SnKRbSe3 [P-1, no. 2] | r2SCAN+rVV10 | cell volume per atom 34.1 Å3/atom